DFT results

vdW-DF2 run on SiC2N4 (Pn-3m) (remark: doubtful) finished: hole mass (harmonic mean over directions) = 0.919 m_e
MACE-MPA-0 (machine-learned potential) run on AlCo3Ag (R3m) finished: shear modulus (Hill average) = 61.60 GPa, Young's modulus (Hill average) = 161.7 GPa, elastic constant C11 = 257.0 GPa, elastic constant C12 = 112.6 GPa, elastic constant C13 = 74.29 GPa, elastic constant C33 = 256.9 GPa